PET-OMat-S (machine-learned potential) run on FeNiCo₂ in I4/mmm finished: mean atomic volume = 11.1 Å3/atom
PET-OMat-S (machine-learned potential) run on PtHfS₂Te₂, 2D form, uniaxial Δa/a0 = +1.5% at fixed transverse dimensions, with a the shortest lattice vector finished: E(ε) − E(0) = 1.597 meV/atom, uniaxial stress (tension positive) = 0.891 N/m
PET-MAD-S 1.6 (machine-learned potential) run on WMoTe₄, 2D form, in-plane εxx = εyy = -0.75% finished: frequency of the lowest Γ-point optical mode (negative values denote imaginary frequencies) = 59.03 cm⁻¹
PET-OMAD-S (machine-learned potential) run on ReMoS₂Te₂ in Imm2, biaxially strained by +3% in the (001) plane finished: mean atomic volume = 21.8 Å3/atom